First-principles data

MACE-MPA-0 (machine-learned potential) run on Ga3 La2 Ni4 Zn1 (P-4m2), under uniaxial strain of -2.4% in the [110] direction finished: E_strain = 0.798 meV atom⁻¹, σ (uniaxial, tension positive) = -0.608 GPa
DFT-PBEsol run on moganite (SiO2), -1.6% (010) biaxial strain finished: E_strain = 2.243 meV atom⁻¹, average in-plane stress (tensile positive) = -1.283 GPa
MEAM (force field) run on Mn3Co5 (Pmm2), +4.5% biaxial strain in the (001) plane finished: E_strain = 34.54 meV atom⁻¹, average in-plane stress (tensile positive) = 10.26 GPa
PET-OMat-S (machine-learned potential) run on Al5 Ni3 Pt2 (P2/m), under uniaxial strain of +2.4% in the [001] direction finished: E_strain = 1.521 meV atom⁻¹, σ (uniaxial, tension positive) = 1.330 GPa
DFT-PBEsol run on Rh1 Ta5 (Cmmm), under uniaxial strain of +2% in the [100] direction finished: E_strain = 3.095 meV atom⁻¹, σ (uniaxial, tension positive) = 3.272 GPa
DFT-r2SCAN run on V3 W5 (Im-3m), +2.4% strain along [111], no Poisson relaxation (remark: doubtful) finished: E_strain = 9.718 meV atom⁻¹
PET-MAD-S 1.6 (machine-learned potential) run on ordered Zn0.6Hg0.4S0.8Te0.2 (Imm2), +1.6% (001) biaxial strain finished: E_strain = 2.321 meV atom⁻¹, average in-plane stress (tensile positive) = 0.954 GPa
SevenNet-0 (machine-learned potential) run on layered perovskite Sr2Nb2O7 (Cmc2_1), under uniaxial strain of -3% in the [100] direction finished: E_strain = 6.545 meV atom⁻¹, σ (uniaxial, tension positive) = -4.268 GPa
DFT-r2SCAN run on Ga10 La2 Ni1 (I4/mmm), +3% (100) biaxial strain (remark: doubtful) finished: E_strain = 11.22 meV atom⁻¹
PET-OMat-S+D3(BJ) (machine-learned potential) run on B1 Be2 H1 O3 (R-3c), -3% (0001) biaxial strain finished: E_strain = 24.17 meV atom⁻¹, average in-plane stress (tensile positive) = -13.67 GPa
DFT-r2SCAN run on Ag3 Cu5 (P2/m), -1.5% (001) biaxial strain finished: E_strain = 1.810 meV atom⁻¹, average in-plane stress (tensile positive) = -1.253 GPa
DFT-r2SCAN run on Sn1 Sr3 Te4 (Pmm2), under uniaxial strain of +1% in the [001] direction finished: E_strain = 0.483 meV atom⁻¹, σ (uniaxial, tension positive) = 0.440 GPa
EAM (force field) run on Al5 Ti1 W2 (P4/mmm), under uniaxial strain of -0.5% in the [110] direction finished: E_strain = 0.151 meV atom⁻¹, σ (uniaxial, tension positive) = -0.581 GPa
MACE-MPA-0 (machine-learned potential) run on ordered AlP0.5As0.5 (Pmn2_1), under uniaxial strain of -1.2% in the [010] direction finished: E_strain = 1.033 meV atom⁻¹, σ (uniaxial, tension positive) = -1.230 GPa
r2SCAN+D3(BJ) run on tetragonal perovskite SrSnO3, +3% (001) biaxial strain finished: E_strain = 20.46 meV atom⁻¹, average in-plane stress (tensile positive) = 8.201 GPa
DFT-r2SCAN run on CsVN2 (Fd-3m), -0.5% uniaxial strain along [110] finished: E_strain = 0.219 meV atom⁻¹, σ (uniaxial, tension positive) = -0.694 GPa
DFT-PBEsol run on ordered Sn0.5Ge0.5Se (R-3m), under uniaxial strain of +2% in the [11-20] direction finished: E_strain = 2.075 meV atom⁻¹, σ (uniaxial, tension positive) = 1.440 GPa
MACE-MPA-0+D3(BJ) (machine-learned potential) run on As4Te3S3 (Cm), +1.2% biaxial strain in the (001) plane finished: E_strain = 1.133 meV atom⁻¹, average in-plane stress (tensile positive) = 0.586 GPa
TM run on Mg2PbCl6 (P-31m), +3% biaxial strain in the (0001) plane, other dimensions held finished: E_strain = 12.41 meV atom⁻¹, average in-plane stress (tensile positive) = 2.644 GPa
SOGGA run on TlSe-type InGaTe2 (I4/mcm), -2% biaxial strain in the (100) plane finished: E_strain = 5.517 meV atom⁻¹, average in-plane stress (tensile positive) = -1.601 GPa
PET-MAD-S 1.6 (machine-learned potential) run on Y2Ru3Cu (R-3m), +3.6% biaxial strain in the (0001) plane, other dimensions held finished: E_strain = 42.21 meV atom⁻¹, average in-plane stress (tensile positive) = 10.05 GPa
DFT-r2SCAN run on ordered Mg0.5Zn0.5S0.875Se0.125 (P3m1), +3% biaxial (10-10) strain at constant perpendicular cell length finished: E_strain = 16.99 meV atom⁻¹, average in-plane stress (tensile positive) = 4.110 GPa
BEEF-vdW run on ordered Mg0.375Hg0.125Zn0.5Se (P3m1), -3% biaxial (0001) strain at constant perpendicular cell length finished: E_strain = 17.62 meV atom⁻¹, average in-plane stress (tensile positive) = -3.731 GPa
CHGNet 0.3.0 (machine-learned potential) run on MgCu2SiSe4 (Pmn21), +1% uniaxial strain along [010] finished: E_strain = 0.152 meV atom⁻¹, σ (uniaxial, tension positive) = 0.212 GPa